First-principles data

formula  system  method  remark  conduction band minimum below the vacuum level [eV]
USbAsO6  isolated sheet, biaxially strained in plane by +1%  MGGAC  doubtful  4.82
indium monoselenide  isolated sheet, uniaxial Δa/a_0 = +1.6% at fixed transverse dimensions, with a the shortest lattice vector  vdW-DF-C09  -  4.45
ScSbSe3  sheet, +1.6% biaxial strain in its plane  DFT (r2SCAN)  doubtful  5.27
Mo2S2SeTe  isolated sheet, biaxially strained in plane by +1.6%  r2SCAN+rVV10  doubtful  4.56
Sb2SeS2  sheet  DFT (r2SCAN)  -  4.22
titanium(III) chloride  isolated sheet, uniaxial ε = +4% along the shortest lattice translation  DFT (r2SCAN)  -  5.19
Sn5CdO6  isolated sheet, biaxially strained in plane by -0.8%  DFT (LDA)  doubtful  3.70
CdGe5O6  isolated sheet  hybrid DFT (HSE06)  doubtful  3.28